Compound	Symmetry	Case	Method	Result
monoclinic W2OF8	#12	-	r2SCAN+rVV10	maximum distance from F to its first-shell neighbors 2.086 Å
triclinic AsPO2F6	#2	at 4 GPa	r2SCAN+D3(BJ)	maximum distance from F to its first-shell neighbors 1.728 Å; volume strain εV -13.58 %